Simulation summary

At the HISS level, Pd2GdSi2 [Fmmm] shows a magnetic moment of 1.43 μB/atom.